tetragonal Mg₂CoAg (P4/mmm, tetragonal) was studied in LDA (remark: without LO-TO splitting), where its highest phonon wavenumber at q = 0 (without LO–TO splitting) equals 322 1/cm. Within PBEsol, monoclinic Pb₆Se₅Te (C2/m, monoclinic) (remark: without LO-TO splitting) is found to have a highest phonon wavenumber at q = 0 (without LO–TO splitting) of 136 1/cm. Within r2SCAN, orthorhombic CdLuNO (Pmma, orthorhombic) (remark: without LO-TO splitting) is found to have a highest phonon wavenumber at q = 0 (without LO–TO splitting) of 534 1/cm. tetragonal RuSi (P4/nmm, tetragonal) was studied in PBEsol (remark: without LO-TO splitting), where its highest phonon wavenumber at q = 0 (without LO–TO splitting) equals 417 1/cm. Within PET-OMat-S (machine-learned potential), cubic RhGa (Pm3̄m, cubic) (keeping the CoGa lattice) (remark: without LO-TO splitting) is found to have a highest phonon wavenumber at q = 0 (without LO–TO splitting) of 264 1/cm. Within PBEsol, tetragonal Cu₂ZnZrSe₄ (I4̄, tetragonal) (remark: without LO-TO splitting) is found to have a highest phonon wavenumber at q = 0 (without LO–TO splitting) of 261 1/cm. cubic V₃SnN (Pm3̄m, cubic) was studied in GAM (remark: without LO-TO splitting), where its highest phonon wavenumber at q = 0 (without LO–TO splitting) equals 590 1/cm. orthorhombic TiV₂C₂ (Immm, orthorhombic) was studied in PET-OMAD-S (machine-learned potential) (remark: without LO-TO splitting), where its highest phonon wavenumber at q = 0 (without LO–TO splitting) equals 704 1/cm. cubic Mg₂ScZn (F4̄3m, cubic) was studied in PBEsol (remark: without LO-TO splitting), where its highest phonon wavenumber at q = 0 (without LO–TO splitting) equals 281 1/cm. Cd4SSe2Te (P4/mmm) was studied in PBEsol (remark: without LO-TO splitting), where its highest phonon wavenumber at q = 0 (without LO–TO splitting) equals 254 1/cm. Within r2SCAN, rhombohedral Ti₂PdAl₃ (R3̄m, rhombohedral) (remark: without LO-TO splitting) is found to have a highest phonon wavenumber at q = 0 (without LO–TO splitting) of 517 1/cm. orthorhombic CaMgRh₂N₂ (Fmmm, orthorhombic) was studied in PBEsol (remark: without LO-TO splitting), where its highest phonon wavenumber at q = 0 (without LO–TO splitting) equals 897 1/cm. trigonal Co₂Al₂Si (P3̄m1, trigonal) (+1% strain applied along the [0001] axis) was studied in MACE-MPA-0 (machine-learned potential) (remark: without LO-TO splitting), where its highest phonon wavenumber at q = 0 (without LO–TO splitting) equals 344 1/cm. AgTlSe2 (R-3m) (+2.4% biaxial strain in the (11-20) plane) was studied in r2SCAN (remark: without LO-TO splitting), where its highest phonon wavenumber at q = 0 (without LO–TO splitting) equals 123 1/cm. Within PBEsol, monoclinic Sr₅MgO₆ (C2/m, monoclinic) (remark: without LO-TO splitting) is found to have a highest phonon wavenumber at q = 0 (without LO–TO splitting) of 452 1/cm. Within r2SCAN, InAl3PAs3 (Pmm2) (-3% uniaxial strain along [010]) (remark: without LO-TO splitting) is found to have a highest phonon wavenumber at q = 0 (without LO–TO splitting) of 432 1/cm.